According to PBE+D3(BJ)+U, Br₂CuO₂Sr₂ (I4/mmm) ((100) in-plane biaxial strain of +2.4%) has a D(E) averaged from about 0.2 eV below to about 0.2 eV above E_F of 0.127 states/eV per atom.